- dissociation of adsorbed N2H4 into adsorbed NH2NH and H on Mo(110) with 2.3 preadsorbed Cp ligands per nm², slab area 1.75 × 10⁻¹⁴ cm² per cell: rev-vdW-DF2 (remark: this method missed its lab check on clean surfaces' barriers; the barrier may be too high, as the path starts above the reactants' lowest state; any barrier to entering the layer is left out) apparent activation energy relative to the gas-phase reactant -0.70 eV
- the reaction HCOOH* → HCOO* + H* on Ru(0001) precovered with 1.3 PhEt per nm², 1.59 nm² cell, PhEt: ethylbenzene: RPBE//rev-vdW-DF2 (remark: any barrier to entering the layer is left out) apparent activation energy relative to the gas-phase reactant 0.30 eV
- the reaction O2* → 2 O* on Rh(111) precovered with 1.9 acac per nm², 1.57 nm² cell, acac: acetylacetonate: r²SCAN+rVV10//rev-vdW-DF2 (remark: the same calculation in rev-vdW-DF2 missed its lab check on clean surfaces' barriers; any barrier to entering the layer is left out; the slab's lower magnetic state isn't used) apparent activation energy relative to the gas-phase reactant -1.64 eV